Calculated properties

Compound & Symmetry & Method & Remark & Highest-frequency Γ mode without LO–TO splitting [cm^-1] \\
\hline
Ta$_{2}$NbGe$_{6}$ & C222, no. 21 & PBE & without LO-TO splitting & 254 \\